Q: What does r²SCAN+rVV10 give for the band of the bend of CH bonded to two C and Hf (the 5th highest in wavenumber of 6 such; 2 modes per cell) at the reacting site before the step O-H* + (O)2Hf(C5H5)(NMe2)* → (O)3Hf(C5H5)* + HNMe2 (earlier: HfCp(NMe2)3 binds at O-H and loses NMe2 as HNMe2, then the grafted group loses NMe2 as HNMe2 to another O-H) on a-SiO2 terminated by OH at an areal density of 4.1 nm⁻² (1.5 nm² cell) (remark: not checked against measurements; one small patch, and a learned potential made the glass)?
A: The infrared intensity I⊥ (per cell, field perpendicular to the surface plane) is 0.0 km/mol.